bare W(110) slab, reaction PhCOOH → C7H5O2* + H* (by C-H scission; PhCOOH = benzoic acid), 1.13 nm² cell, gas at 10 Pa by transition-state theory on r²SCAN+rVV10 (remark: this method missed its lab check on sticking probabilities; assumes that the H is carried off; with estimated vibrations) => log10 of the net rate per site in s⁻¹, ignoring competing reactions (150 °C) 2.6, log10 of the net rate per site in s⁻¹, ignoring competing reactions (250 °C) 4.1, log10 of the net rate per site in s⁻¹, ignoring competing reactions (350 °C) 4.3, log10 of the net rate per site in s⁻¹, ignoring competing reactions (450 °C) 4.2
amorphous HfO2 with 6.7 OH/nm², reaction O-H* + Hf(NMe2)4 → O-Hf(NMe2)3* + HNMe2 (Hf(NMe2)4 = tetrakis(dimethylamido)hafnium) at a full inhibitor layer of butylamine (bound by BuNH2 + OH* → C4H10N* + H2O; 4.2 per nm²), less one molecule per cell,, 1.19 nm² cell, gas at 10 Pa by transition-state theory on ωB97M-V//r²SCAN+rVV10 (remark: not checked against measurements; from a constrained structure, not a true saddle; one patch of a glass that a learned potential made; the separated products may be too high; the top may be a constrained point on the way into the layer; with estimated vibrations) => log10 of the net rate per site in s⁻¹, ignoring competing reactions (150 °C) -4.2, log10 of the net rate per site in s⁻¹, ignoring competing reactions (250 °C) -4.9, log10 of the net rate per site in s⁻¹, ignoring competing reactions (350 °C) -5.3
bare Ru(0001) slab, reaction HfCl4 → HfCl3* + Cl* at a full inhibitor layer of bis(dimethylamino)dimethylsilane (bound by SiMe2(NMe2)2 → SiC6H17N2* + ½ H2; 1.9 per nm²), less one molecule per cell,, 1.57 nm² cell, gas at 10 Pa by transition-state theory on rev-vdW-DF2//r²SCAN+rVV10 (remark: not checked against measurements; the product can fall back, so it assumes a further step that takes 1 s; with estimated vibrations) => log10 of the net rate per site in s⁻¹, ignoring competing reactions (150 °C) -2.0, log10 of the net rate per site in s⁻¹, ignoring competing reactions (250 °C) -1.5, log10 of the net rate per site in s⁻¹, ignoring competing reactions (350 °C) -1.2
amorphous TiO2 with 4.1 OH/nm², reaction O-[C5H13O2Si]* + MoO2Cl2 → O-MoOCl2(O[C5H13O2Si])* at a full inhibitor layer of trimethoxy(propyl)silane (bound by Si(nPr)(OMe)3 + H* → SiC5H13O2* + CH4O; 2.0 per nm²), less one molecule per cell,, 1.46 nm² cell, gas at 10 Pa by transition-state theory on r²SCAN+rVV10 (remark: not checked against measurements; from a constrained structure, not a true saddle; one patch of a glass that a learned potential made; other bonds change too; the product can fall back, so it assumes a further step that takes 1 s; with estimated vibrations) => log10 of the net rate per site in s⁻¹, ignoring competing reactions (250 °C) -6.7, log10 of the net rate per site in s⁻¹, ignoring competing reactions (400 °C) -8.2, log10 of the net rate per site in s⁻¹, ignoring competing reactions (550 °C) -9.2
amorphous Al2O3 with 7.2 OH/nm², reaction [C6H13S]* + MoCl5 → Cl* + [C6H13S]MoCl4 at a full inhibitor layer of hexanethiol (bound by HexSH + OH* → C6H13S* + H2O; 4.5 per nm²), 1.11 nm² cell, gas at 10 Pa by transition-state theory on r²SCAN+rVV10 (remark: not checked against measurements; from a constrained structure, not a true saddle; one patch of a glass that a learned potential made; the separated products may be too high; the slab has a lower form; the top may be a constrained point on the way into the layer; with estimated vibrations) => log10 of the net rate per site in s⁻¹, ignoring competing reactions (250 °C) -5.1, log10 of the net rate per site in s⁻¹, ignoring competing reactions (400 °C) -4.5, log10 of the net rate per site in s⁻¹, ignoring competing reactions (550 °C) -4.1
pristine (100) surface of TiN, reaction [C4H9O3P]H* + Ru(EtCp)2 → [C4H9O3P]Ru(EtCp)* + EtCpH (Ru(EtCp)2 = bis(ethylcyclopentadienyl)ruthenium) at a full inhibitor layer of butylphosphonic acid (bound by BuPO3H2 → PC4H10O3* + ½ H2; 5.6 per nm²), 1.78 nm² cell, gas at 10 Pa by transition-state theory on optB88-vdW//r²SCAN+rVV10 (remark: not checked against measurements; from a constrained structure, not a true saddle; its electronic state is in doubt; the final products' energy is unknown; with estimated vibrations) => log10 of the net rate per site in s⁻¹, ignoring competing reactions (150 °C) -104.3, log10 of the net rate per site in s⁻¹, ignoring competing reactions (250 °C) -84.5, log10 of the net rate per site in s⁻¹, ignoring competing reactions (350 °C) -71.1
amorphous SiO2 with 4.1 OH/nm², reaction O-[C4H12NSi]* + Ru(dmpd)2 → O-Ru(dmpd)* + [C4H12NSi]dmpd (Ru(dmpd)2 = bis(2,4-dimethylpentadienyl)ruthenium) at a full inhibitor layer of bis(dimethylamino)dimethylsilane (bound by SiMe2(NMe2)2 + H* → SiC4H12N* + C2H7N; 2.1 per nm²), 1.45 nm² cell, gas at 10 Pa by transition-state theory on ωB97M-V//r²SCAN+rVV10 (remark: not checked against measurements; a higher saddle may lie on the way; a spectator ligand has slipped on or left its metal; one patch of a glass that a learned potential made; the slab has a lower form; with estimated vibrations) => log10 of the net rate per site in s⁻¹, ignoring competing reactions (150 °C) -46.8, log10 of the net rate per site in s⁻¹, ignoring competing reactions (250 °C) -38.2, log10 of the net rate per site in s⁻¹, ignoring competing reactions (350 °C) -32.3
bare Cu(111) slab, reaction [C2H5O]* + Ru(EtCp)2 → EtCp* + [C2H5O]Ru(EtCp) (Ru(EtCp)2 = bis(ethylcyclopentadienyl)ruthenium) at a full inhibitor layer of ethanol (bound by EtOH → C2H5O* + ½ H2; 4.7 per nm²), 1.48 nm² cell, gas at 10 Pa by transition-state theory on r²SCAN+rVV10 (remark: not checked against measurements; from a constrained structure, not a true saddle; with estimated vibrations) => log10 of the net rate per site in s⁻¹, ignoring competing reactions (150 °C) -23.1, log10 of the net rate per site in s⁻¹, ignoring competing reactions (250 °C) -18.5, log10 of the net rate per site in s⁻¹, ignoring competing reactions (350 °C) -15.5
bare C54-phase TiSi2(001), reaction MoO2Cl2 → MoOCl2* + O* at a full inhibitor layer of pyridine (bound by pyridine → C5H4N* + H*; 3.8 per nm²), 1.57 nm² cell, gas at 10 Pa by transition-state theory on optB88-vdW//r²SCAN+rVV10 (remark: not checked against measurements; a lower path may exist; from a constrained structure, not a true saddle; the adsorbed precursor is ionized, so this holds only at about one per cell; the product can fall back, so it assumes a further step that takes 1 s; the rate leaves out the wait in a deeper state, so may be far too fast; the slab has a lower form; the top may be a constrained point on the way into the layer; with estimated vibrations) => log10 of the net rate per site in s⁻¹, ignoring competing reactions (250 °C) 3.9, log10 of the net rate per site in s⁻¹, ignoring competing reactions (400 °C) 0.2, log10 of the net rate per site in s⁻¹, ignoring competing reactions (550 °C) -2.4
bare Mo(110), reaction [C6H17N2Si]* + Ru(EtCp)2 → EtCp* + [C6H17N2Si]Ru(EtCp)* (Ru(EtCp)2 = bis(ethylcyclopentadienyl)ruthenium) at a full inhibitor layer of bis(dimethylamino)dimethylsilane (bound by SiMe2(NMe2)2 → SiC6H17N2* + ½ H2; 2.0 per nm²), 1.54 nm² cell, gas at 10 Pa by transition-state theory on r²SCAN+rVV10 (remark: not checked against measurements; from a constrained structure, not a true saddle; the final products' energy is unknown; with estimated vibrations) => log10 of the net rate per site in s⁻¹, ignoring competing reactions (150 °C) -53.3, log10 of the net rate per site in s⁻¹, ignoring competing reactions (250 °C) -43.5, log10 of the net rate per site in s⁻¹, ignoring competing reactions (350 °C) -36.7
amorphous MoO3 with 4.1 OH/nm² (model of the native oxide on Mo), reaction O-H* + HfCl4 → O-HfCl3* + HCl at a full inhibitor layer of acetic acid (bound by AcOH + OH* → C2H3O2* + H2O; 4.1 per nm²), less one molecule per cell,, 1.46 nm² cell, gas at 10 Pa by transition-state theory on r²SCAN+rVV10 (remark: not checked against measurements; a structure isn't fully relaxed; from a constrained structure, not a true saddle; one patch of a glass that a learned potential made; the reference layer relaxed to a lower form; the true top may be higher; with estimated vibrations) => log10 of the net rate per site in s⁻¹, ignoring competing reactions (150 °C) 4.2, log10 of the net rate per site in s⁻¹, ignoring competing reactions (250 °C) 4.1, log10 of the net rate per site in s⁻¹, ignoring competing reactions (350 °C) 4.0
amorphous Si3N4 with surface densities of 4.3 NH2 and 4.3 NH per nm², reaction [C2H3O2]* + Hf(OiPr)4 → OiPr* + [C2H3O2]Hf(OiPr)3 (Hf(OiPr)4 = tetraisopropoxohafnium) at a full inhibitor layer of acetic acid (bound by AcOH + NH2* → C2H3O2* + NH3; 4.3 per nm²), less one molecule per cell,, 1.16 nm² cell, gas at 10 Pa by transition-state theory on rev-vdW-DF2//r²SCAN+rVV10 (remark: not checked against measurements; crowded by its periodic images; from a constrained structure, not a true saddle; its edge-sharing tetrahedra may be unusually reactive; one patch of a glass that a learned potential made; the slab has a lower form; with estimated vibrations) => log10 of the net rate per site in s⁻¹, ignoring competing reactions (150 °C) -17.1, log10 of the net rate per site in s⁻¹, ignoring competing reactions (250 °C) -15.0, log10 of the net rate per site in s⁻¹, ignoring competing reactions (350 °C) -13.6